Computed values

r²SCAN+rVV10 run on tetradymite (Bi14Te13S8) finished: frequency of the highest phonon mode = 235 cm⁻¹
r²SCAN+rVV10 run on AgVP2Se6 in P1 finished: frequency of the highest phonon mode = 498 cm⁻¹, phonon band center = 186 cm⁻¹, Debye temperature Θ_D based on the mean phonon frequency ⟨ω⟩ = 356 K, width of the largest phonon bandgap = 102 cm⁻¹, zero-point vibrational energy = 34.5 meV/atom, specific heat at constant volume at 298 K = 0.328 kJ/(kg K)
r2SCAN run on Cu3Nb2O8 in P-1 finished: frequency of the highest phonon mode = 844 cm⁻¹, highest long-wavelength LO phonon frequency ω_LO = 844 cm⁻¹, phonon band center = 354 cm⁻¹, Debye temperature Θ_D based on the mean phonon frequency ⟨ω⟩ = 679 K, width of the largest phonon bandgap = 10 cm⁻¹, zero-point vibrational energy = 65.8 meV/atom
r2SCAN run on ν-dysprosium borate in No. 2 finished: frequency of the highest phonon mode = 1485 cm⁻¹, highest long-wavelength LO phonon frequency ω_LO = 1485 cm⁻¹, phonon band center = 506 cm⁻¹, Debye temperature Θ_D based on the mean phonon frequency ⟨ω⟩ = 971 K, width of the largest phonon bandgap = 207 cm⁻¹, zero-point vibrational energy = 94.1 meV/atom
r2SCAN run on Mo2C in P-31m finished: frequency of the highest phonon mode = 687 cm⁻¹, phonon band center = 324 cm⁻¹, Debye temperature Θ_D based on the mean phonon frequency ⟨ω⟩ = 622 K, width of the largest phonon bandgap = 244 cm⁻¹, zero-point vibrational energy = 60.3 meV/atom, specific heat at constant volume at 298 K = 0.290 kJ/(kg K); vs measured: MoC0.5 (alloy, β): Debye temperature 492 K (calorimetric, computed per mole of metal atoms only, low-temperature specific heat)
r2SCAN run on Ca2NI in No. 194 finished: frequency of the highest phonon mode = 470 cm⁻¹, phonon band center = 201 cm⁻¹, Debye temperature Θ_D based on the mean phonon frequency ⟨ω⟩ = 385 K, width of the largest phonon bandgap = 0 cm⁻¹, zero-point vibrational energy = 37.4 meV/atom, specific heat at constant volume at 298 K = 0.411 kJ/(kg K)
r2SCAN run on bertrandite (Be4Si2O9H2) finished: frequency of the highest phonon mode = 3734 cm⁻¹, highest long-wavelength LO phonon frequency ω_LO = 3734 cm⁻¹, phonon band center = 717 cm⁻¹, Debye temperature Θ_D based on the mean phonon frequency ⟨ω⟩ = 1376 K, width of the largest phonon bandgap = 2460 cm⁻¹, zero-point vibrational energy = 133.4 meV/atom
r2SCAN run on AgCr2S4 in Fd-3m finished: frequency of the highest phonon mode = 369 cm⁻¹, phonon band center = 218 cm⁻¹, Debye temperature Θ_D based on the mean phonon frequency ⟨ω⟩ = 419 K, width of the largest phonon bandgap = 27 cm⁻¹, zero-point vibrational energy = 40.6 meV/atom, specific heat at constant volume at 298 K = 0.462 kJ/(kg K)
r2SCAN run on MnScSi in No. 189 finished: frequency of the highest phonon mode = 368 cm⁻¹, phonon band center = 226 cm⁻¹, Debye temperature Θ_D based on the mean phonon frequency ⟨ω⟩ = 434 K, width of the largest phonon bandgap = 24 cm⁻¹, zero-point vibrational energy = 42.1 meV/atom, specific heat at constant volume at 298 K = 0.525 kJ/(kg K)
r2SCAN run on orthorhombic perovskite calcium ruthenium trioxide (remark: may be too low, without LO-TO splitting) finished: frequency of the highest phonon mode = 616 cm⁻¹
r2SCAN run on Sm(HCO2)3 (samarium(III) formate) in No. 160 finished: frequency of the highest phonon mode = 3053 cm⁻¹, phonon band center = 833 cm⁻¹, Debye temperature Θ_D based on the mean phonon frequency ⟨ω⟩ = 1598 K, width of the largest phonon bandgap = 1349 cm⁻¹, zero-point vibrational energy = 155.0 meV/atom, specific heat at constant volume at 298 K = 0.612 kJ/(kg K)
r²SCAN+rVV10 run on YCl4 in C2/m finished: frequency of the highest phonon mode = 535 cm⁻¹, phonon band center = 157 cm⁻¹, Debye temperature Θ_D based on the mean phonon frequency ⟨ω⟩ = 300 K, width of the largest phonon bandgap = 218 cm⁻¹, zero-point vibrational energy = 29.1 meV/atom, specific heat at constant volume at 298 K = 0.506 kJ/(kg K)
r2SCAN run on Nd4Si3S12 in No. 161 finished: frequency of the highest phonon mode = 570 cm⁻¹, highest long-wavelength LO phonon frequency ω_LO = 570 cm⁻¹, phonon band center = 239 cm⁻¹, Debye temperature Θ_D based on the mean phonon frequency ⟨ω⟩ = 458 K, width of the largest phonon bandgap = 93 cm⁻¹, zero-point vibrational energy = 44.4 meV/atom
r2SCAN run on In11Sr3 in No. 71 finished: frequency of the highest phonon mode = 165 cm⁻¹, phonon band center = 85 cm⁻¹, Debye temperature Θ_D based on the mean phonon frequency ⟨ω⟩ = 164 K, width of the largest phonon bandgap = 9 cm⁻¹, zero-point vibrational energy = 15.9 meV/atom, specific heat at constant volume at 298 K = 0.225 kJ/(kg K)
r2SCAN run on PtLi8O6 in No. 148 finished: frequency of the highest phonon mode = 770 cm⁻¹, highest long-wavelength LO phonon frequency ω_LO = 770 cm⁻¹, phonon band center = 421 cm⁻¹, Debye temperature Θ_D based on the mean phonon frequency ⟨ω⟩ = 807 K, width of the largest phonon bandgap = 0 cm⁻¹, zero-point vibrational energy = 78.3 meV/atom
r2SCAN run on LiInC2N4 in No. 60 finished: frequency of the highest phonon mode = 2259 cm⁻¹, phonon band center = 556 cm⁻¹, Debye temperature Θ_D based on the mean phonon frequency ⟨ω⟩ = 1066 K, width of the largest phonon bandgap = 690 cm⁻¹, zero-point vibrational energy = 103.4 meV/atom, specific heat at constant volume at 298 K = 0.662 kJ/(kg K)
r2SCAN run on CeLaN2 in No. 166 finished: frequency of the highest phonon mode = 391 cm⁻¹, phonon band center = 202 cm⁻¹, Debye temperature Θ_D based on the mean phonon frequency ⟨ω⟩ = 388 K, width of the largest phonon bandgap = 6 cm⁻¹, zero-point vibrational energy = 37.6 meV/atom, specific heat at constant volume at 298 K = 0.297 kJ/(kg K)
r2SCAN run on PdIrB in No. 43 finished: frequency of the highest phonon mode = 720 cm⁻¹, phonon band center = 258 cm⁻¹, Debye temperature Θ_D based on the mean phonon frequency ⟨ω⟩ = 495 K, width of the largest phonon bandgap = 109 cm⁻¹, zero-point vibrational energy = 48.0 meV/atom, specific heat at constant volume at 298 K = 0.206 kJ/(kg K)
r2SCAN run on Al2YGe2 in No. 164 finished: frequency of the highest phonon mode = 318 cm⁻¹, phonon band center = 192 cm⁻¹, Debye temperature Θ_D based on the mean phonon frequency ⟨ω⟩ = 368 K, width of the largest phonon bandgap = 45 cm⁻¹, zero-point vibrational energy = 35.6 meV/atom, specific heat at constant volume at 298 K = 0.399 kJ/(kg K)
r²SCAN+U run on CrCu3F8 in No. 5 (remark: has imaginary modes; may be too low, without LO-TO splitting) finished: frequency of the highest phonon mode = 576 cm⁻¹
r2SCAN run on double perovskite RuLuBa2O6 finished: frequency of the highest phonon mode = 763 cm⁻¹, phonon band center = 292 cm⁻¹, Debye temperature Θ_D based on the mean phonon frequency ⟨ω⟩ = 560 K, width of the largest phonon bandgap = 102 cm⁻¹, zero-point vibrational energy = 54.3 meV/atom, specific heat at constant volume at 298 K = 0.318 kJ/(kg K)
r2SCAN run on Pr2Sn2O7 in Fd-3m finished: frequency of the highest phonon mode = 714 cm⁻¹, phonon band center = 334 cm⁻¹, Debye temperature Θ_D based on the mean phonon frequency ⟨ω⟩ = 640 K, width of the largest phonon bandgap = 30 cm⁻¹, zero-point vibrational energy = 62.1 meV/atom, specific heat at constant volume at 298 K = 0.342 kJ/(kg K)
r2SCAN run on MoV2O8 in No. 12 (remark: has imaginary modes; may be too low, without LO-TO splitting) finished: frequency of the highest phonon mode = 1096 cm⁻¹
r2SCAN run on TiZn2F8 in No. 12 finished: frequency of the highest phonon mode = 704 cm⁻¹, highest long-wavelength LO phonon frequency ω_LO = 704 cm⁻¹, phonon band center = 284 cm⁻¹, Debye temperature Θ_D based on the mean phonon frequency ⟨ω⟩ = 545 K, width of the largest phonon bandgap = 48 cm⁻¹, zero-point vibrational energy = 52.8 meV/atom
r2SCAN run on KAlC2O6 in No. 148 finished: frequency of the highest phonon mode = 1606 cm⁻¹, highest long-wavelength LO phonon frequency ω_LO = 1606 cm⁻¹, phonon band center = 591 cm⁻¹, Debye temperature Θ_D based on the mean phonon frequency ⟨ω⟩ = 1134 K, width of the largest phonon bandgap = 277 cm⁻¹, zero-point vibrational energy = 109.9 meV/atom
r2SCAN run on Ca4HoO(BO3)3 in Cm finished: frequency of the highest phonon mode = 1371 cm⁻¹, highest long-wavelength LO phonon frequency ω_LO = 1367 cm⁻¹, phonon band center = 465 cm⁻¹, Debye temperature Θ_D based on the mean phonon frequency ⟨ω⟩ = 893 K, width of the largest phonon bandgap = 279 cm⁻¹, zero-point vibrational energy = 86.6 meV/atom
r²SCAN+rVV10 run on SnAu2F8 in No. 2 finished: frequency of the highest phonon mode = 675 cm⁻¹, highest long-wavelength LO phonon frequency ω_LO = 675 cm⁻¹, phonon band center = 272 cm⁻¹, Debye temperature Θ_D based on the mean phonon frequency ⟨ω⟩ = 521 K, width of the largest phonon bandgap = 77 cm⁻¹, zero-point vibrational energy = 50.5 meV/atom
r2SCAN run on MgGaAlS4 in I-4 finished: frequency of the highest phonon mode = 490 cm⁻¹, highest long-wavelength LO phonon frequency ω_LO = 490 cm⁻¹, phonon band center = 257 cm⁻¹, Debye temperature Θ_D based on the mean phonon frequency ⟨ω⟩ = 493 K, width of the largest phonon bandgap = 9 cm⁻¹, zero-point vibrational energy = 47.8 meV/atom
r2SCAN run on Cu7Ag in P4/mmm finished: frequency of the highest phonon mode = 249 cm⁻¹, phonon band center = 159 cm⁻¹, Debye temperature Θ_D based on the mean phonon frequency ⟨ω⟩ = 306 K, width of the largest phonon bandgap = 0 cm⁻¹, zero-point vibrational energy = 29.7 meV/atom, specific heat at constant volume at 298 K = 0.342 kJ/(kg K)
r2SCAN run on RbInSe2O8 in No. 148 finished: frequency of the highest phonon mode = 968 cm⁻¹, phonon band center = 371 cm⁻¹, Debye temperature Θ_D based on the mean phonon frequency ⟨ω⟩ = 712 K, width of the largest phonon bandgap = 327 cm⁻¹, zero-point vibrational energy = 69.1 meV/atom, specific heat at constant volume at 298 K = 0.458 kJ/(kg K)
r2SCAN run on half-Heusler PtTbSb finished: frequency of the highest phonon mode = 175 cm⁻¹, highest long-wavelength LO phonon frequency ω_LO = 155 cm⁻¹, phonon band center = 116 cm⁻¹, Debye temperature Θ_D based on the mean phonon frequency ⟨ω⟩ = 223 K, width of the largest phonon bandgap = 0 cm⁻¹, zero-point vibrational energy = 21.6 meV/atom
r2SCAN run on Eu(BH4)2 (europium(II) borohydride) in No. 60 finished: frequency of the highest phonon mode = 2461 cm⁻¹, highest long-wavelength LO phonon frequency ω_LO = 2461 cm⁻¹